Computed values

Task: estimate the HSE06 on r²SCAN geometries result for a Ga atom (neighbours O at 1.78, 1.81, 1.86 and 2.00 Å; nearest metal Ga at 2.76 Å; 3.74 Å from the defect) at an O vacancy (charge +2; the missing O was bonded to 2 In, 1 Ga and 1 Zn; nearest metals Zn at 2.0 Å, In at 2.4 Å, Ga at 2.6 Å, In at 2.8 Å and Zn at 3.2 Å) in amorphous InGaZnO4 (cooled at 3 K/ps) (remark: such values missed their lab check; a learned potential made the glass).
Answer: ⁷¹Ga quadrupole coupling constant (C_Q) 35.6 MHz and η (EFG) 0.75